ZrTaC₂(10-14) surface [#194] by r²SCAN → surface energy σ 2.61 J/m^2
Na₂LiAgO₂ [#72] by r²SCAN → magnetic moment per atom 0.00 Bohr magnetons per atom
Hg₂NbVO₆(10-1) surface [#1] by r²SCAN+rVV10 → surface energy σ 0.59 J/m^2
ordered Ga₀.₅Al₁.₅Te₃(1-11) surface [#1] by r²SCAN+rVV10 (remark: may be polar) → surface energy σ 0.51 J/m^2
KTiON [Pbca], neutral Ti vacancy by r²SCAN → net moment change per monovacancy (ΔM_vac) 2 Bohr magnetons
spinel V₃O₄ by r²SCAN → theoretical VBM–CBM gap 0.41 eV
RaCaTi₂O₆(310) surface [#221] by r²SCAN+rVV10 (remark: perhaps lowered by a distortion) → surface energy σ 1.25 J/m^2
Na4Li3Ba8AgTe8F8 [Pmm2] by r²SCAN+rVV10 → B0 39 GPa
LiBC [#194] by HSE06 → theoretical VBM–CBM gap 1.61 eV
RbClO₄(10-10) surface [#186] by r²SCAN+rVV10 (remark: the crystal distorts in a learned potential) → semi-local DFT ionization potential (IP) 7.71 eV, semilocal electron affinity χ = E_vac − EC 1.17 eV
Na₂PdPtIn [#10] by r²SCAN+rVV10 → shear modulus of elasticity 20 GPa, Young's modulus of elasticity 53 GPa
TaSe3 [P21/m] by r²SCAN+D4 → heat of formation -0.75 eV atom⁻¹
Ni3CuN [Pm-3m] by r²SCAN → magnetic moment per atom 0.20 Bohr magnetons per atom
NaSr₂La₅Zn₁₆Al₈ [#123] by r²SCAN+rVV10 (remark: the magnetic order is undecided) → magnetic moment per atom 0.02 Bohr magnetons per atom
Ca₂Mg(CN₂)₃ [#167] by r²SCAN+rVV10 → cell volume per atom 13.0 Å³/atom
Mg₉In₂O₁₂ [#164] by r²SCAN → shear modulus of elasticity 100 GPa, Young's modulus of elasticity 247 GPa
NaGeSi₁₂C₁₂H₉ [#1] by HSEsol → magnetic moment per atom 0.00 Bohr magnetons per atom
Li₇GaNb₂O₁₀(1-13) surface [#2] by r²SCAN → surface energy σ 0.92 J/m^2
Mg7Pt9 [P4/mmm], neutral Pt vacancy by r²SCAN → net moment change per monovacancy (ΔM_vac) 0.00 Bohr magnetons
rutile GeO2 [P42/mnm] by r²SCAN → heat of formation -1.82 eV atom⁻¹; vs experiment: formation enthalpy = -580 kJ/mol (α, tetragonal)
RbKNa₂Bi₂Si₂O₇(CO₃)₂ [#3] by r²SCAN+rVV10 → ρ 4.60 g/cc, energy relative to competing phases 33 meV/atom, cohesive energy Ec 5.17 eV atom⁻¹
CdIn₂GeP₄ [#121] by r²SCAN+rVV10 → ρ 4.69 g/cc, energy relative to competing phases 6 meV/atom, cohesive energy Ec 3.36 eV atom⁻¹
Cs₂RbMg₃F₉ [#166] by r²SCAN+rVV10 → cell volume per atom 15.3 Å³/atom
LiCuO₂(121) surface [#14] by r²SCAN+U+rVV10 → surface energy σ 1.23 J/m^2